{"formula": "Ta(NH2)I4* + H* → Ta(NH2)I3* + HI* on the N-terminated ε-TaN(10-11) surface", "xc": "rev-vdW-DF2", "remark": "this method missed its lab check; close to its periodic image, so may depend on the cell's size; the barrier may be far too high, as the path may not begin at the reactant's lowest pose; no saddle, and the path may rise further", "energy of the highest point on the proposed path relative to the reactants adsorbed separately [eV]": 3.32}